Calculated properties

| crystal | symmetry | method | result |
|---|---|---|---|
| CaGa3(BO3)4 | R32 | r2SCAN | electric field gradient (EFG) Vzz at calcium nuclei -1.55 ×10²¹ V/m²; Ca-site field-gradient asymmetry parameter 0.00; absolute value of the nuclear quadrupole coupling constant of calcium 1.53 MHz; frequency of the uppermost Ca NQR line 0.327 MHz; electric field gradient (EFG) Vzz at gallium nuclei 2.73 ×10²¹ V/m²; Ga-site field-gradient asymmetry parameter 0.51 |
| Tl3TbEr2Te6 | C2/m | r2SCAN+rVV10 shifted to the HSE06 gap | nb(589 nm) 3.47; index of refraction along a at a wavelength of 589 nm 3.47; RI (λ = 589 nm, ⊥ ab plane) 3.55 |
| Zr5Fe2 | C2/c | r2SCAN | average Bader charge of Zr 0.90 e; average Bader charge of Fe -2.25 e |
| RaGaAtO₆ | P312 | r2SCAN | average Bader charge of Ra 1.75 e; average Bader charge of Ga 2.00 e; average Bader charge of At 3.29 e; average Bader charge of O -1.17 e |
| Ba₂MnHfSe₅ | Cmc2₁ | r2SCAN+rVV10 | band center ε_4p − E_VBM of occupied Se states -2.11 eV |
| SrGaN | P4/nmm | r2SCAN | 11 component of the elastic stiffness tensor in Voigt notation 109 GPa; 12 component of the elastic stiffness tensor in Voigt notation 31.5 GPa; 13 component of the elastic stiffness tensor in Voigt notation 30.4 GPa; 33 component of the elastic stiffness tensor in Voigt notation 195 GPa; 44 component of the elastic stiffness tensor in Voigt notation 2.8 GPa; 66 component of the elastic stiffness tensor in Voigt notation 41.3 GPa |
| Sc6BiAs3P2 | C2/m | r2SCAN | average Bader charge of Sc 1.66 e; average Bader charge of Bi -1.35 e; average Bader charge of As -1.69 e; average Bader charge of P -1.79 e |
| Ca₂Cu₇Al | P4̄m2 | r2SCAN | intraband plasma frequency 5.58 eV; Fermi-surface rms average of vF 6.95 ×10⁵ m/s; interconnect figure of merit ρλ 11.7 ×10⁻¹⁶ Ω m²; min. plasma freq. 5.06 eV; maximum Drude plasma frequency 5.83 eV; electrical resistivity times electron mean free path (ρ·λ) for transport along the best axis 10.7 ×10⁻¹⁶ Ω m² |